First-principles data

1. transfer of one hydrogen atom from CH3CCH* to the surface, leaving CH3CC*, on Al/Ni-terminated NiAl(110) at an initial coverage of 12.8 Al* per nm², simulation cell of 0.94 nm² in the surface plane: r2SCAN+rVV10//rev-vdW-DF2 (remark: the same calculation in rev-vdW-DF2 missed its lab check on clean surfaces' barriers) forward activation barrier from the adsorbed reactant 2.12 eV, reverse activation energy relative to the separately adsorbed products 1.19 eV, E_TS relative to the gas-phase reactant 0.05 eV, E_TS(covered) − E_TS(clean), both relative to the gas phase 1.03 eV
2. the reaction Al(EtCp)I2* → Al(EtCp)I* + I* on Al/Ir-terminated IrAl(110): rev-vdW-DF2 (remark: this method missed its lab check; the barrier may be too low, as DFT didn't follow the whole path; the barrier may be far too high, as the path may not begin at the reactant's lowest pose) forward activation barrier from the adsorbed reactant 0.53 eV, E_TS relative to the gas-phase reactant -3.13 eV
3. CH3CH(ads) → CH3C(ads) + H(ads) on Al3Sc(111) with mixed Al/Sc termination: optB88-vdW//rev-vdW-DF2 (remark: the same calculation in rev-vdW-DF2 missed its lab check) forward activation barrier from the adsorbed reactant 1.27 eV
4. formation of AlH2* and N(CH3)2* from AlH2(N(CH3)2)* on the Al3Ti(110) surface terminated by Al atoms: rev-vdW-DF2 (remark: this method missed its lab check) forward activation barrier from the adsorbed reactant 0.87 eV, E_TS relative to the gas-phase reactant -1.39 eV
5. HCO(ads) → CH(ads) + O(ads) on RhAl(110) with mixed Al/Rh termination: optB88-vdW//rev-vdW-DF2 (remark: the same calculation in rev-vdW-DF2 missed its lab check) forward activation barrier from the adsorbed reactant 1.08 eV
6. Ru(CO)4* → Ru(CO)3* + CO* on Ru(0001): r2SCAN+rVV10//rev-vdW-DF2 (remark: the same calculation in rev-vdW-DF2 missed its lab check; it probably has a faster way to split; an earlier saddle may be higher) forward activation barrier from the adsorbed reactant 0.36 eV, E_TS relative to the gas-phase reactant -4.50 eV
7. H transfer from Ni(acac)2* to the Ni(111) surface to give Ni(CH3C(O)CHC(CH2)O)(acac)* + H*, acac: acetylacetonate: optB88-vdW//rev-vdW-DF2 (remark: the same calculation in rev-vdW-DF2 missed its lab check) forward activation barrier from the adsorbed reactant 0.49 eV, E_TS relative to the gas-phase reactant -1.69 eV
8. elementary step MoI3* + * → MoI2* + I* on Mo(110): optB88-vdW//rev-vdW-DF2 (remark: the same calculation in rev-vdW-DF2 missed its lab check; a bond is so stretched that an adsorbate may be little more than its pieces; the barrier may be too low, as DFT didn't follow the whole path) forward activation barrier from the adsorbed reactant 0.13 eV